{"formula": "reaction Ru(dmbd)(CO)3* + O* → Ru(CH3C(CH2)C(CH2)CH2)(CO)3* + OH* on Ru(10-15) precovered with 5.9 O per nm²", "case": "1.69 nm² cell, dmbd: 2,3-dimethylbutadiene", "xc": "harmonic transition-state theory on r²SCAN+rVV10//rev-vdW-DF2", "remark": "the same calculation in rev-vdW-DF2 missed its lab check on clean surfaces' barriers; the search may have missed a lower arrangement of the layer; may be too fast, as any rise to the separated fragments isn't counted", "log10 of the forward rate constant in s⁻¹ at 200 °C, per site at unit coverages": -2.7, "log10 of the forward rate constant in s⁻¹ at 300 °C, per site at unit coverages": 0.0, "log10 of the forward rate constant in s⁻¹ at 400 °C, per site at unit coverages": 1.9}
{"formula": "reaction Rh(cod)(Cp)* + O* → Rh(cyclo[CCH2CH2CHCHCH2CH2CH])(Cp)* + OH* on Rh(211) precovered with 7.9 O per nm²", "case": "1.78 nm² cell, cod: 1,5-cyclooctadiene", "xc": "harmonic transition-state theory on RPBE//rev-vdW-DF2", "remark": "the surface itself rearranges; the layer rearranges into a higher form than its reference, and a lower one may exist; an adsorbate's ring lies on the surface, and has nearly left its metal; the barrier may be too high, as the path starts above the reactants' lowest state; may be too fast, as any rise to the separated fragments isn't counted", "log10 of the forward rate constant in s⁻¹ at 200 °C, per site at unit coverages": 4.3, "log10 of the forward rate constant in s⁻¹ at 300 °C, per site at unit coverages": 6.0, "log10 of the forward rate constant in s⁻¹ at 400 °C, per site at unit coverages": 7.1}
{"formula": "CH2CH(O)CCH* + O* → CHCCH(CH)O* + OH* on Ir(100)", "xc": "harmonic transition-state theory on RPBE//rev-vdW-DF2", "log10 of the forward rate constant in s⁻¹ at 200 °C, per site at unit coverages": 2.6, "log10 of the forward rate constant in s⁻¹ at 300 °C, per site at unit coverages": 4.5, "log10 of the forward rate constant in s⁻¹ at 400 °C, per site at unit coverages": 5.8, "log10(k_rev/s⁻¹) at 300 °C, per site at unit coverages": 2.5}
{"formula": "ALD surface step MoOCl3* + Si* → MoOCl2* + SiCl* on Mo(110) with 10.7 nm⁻² of preadsorbed Si", "case": "supercell area of 1.12 nm²", "xc": "harmonic transition-state theory on RPBE//rev-vdW-DF2", "remark": "the surface itself rearranges; an adsorbed state may be short-lived; may be too fast, as any rise to the separated fragments isn't counted", "log10 of the forward rate constant in s⁻¹ at 200 °C, per site at unit coverages": 12.6, "log10 of the forward rate constant in s⁻¹ at 300 °C, per site at unit coverages": 12.6, "log10 of the forward rate constant in s⁻¹ at 400 °C, per site at unit coverages": 12.6}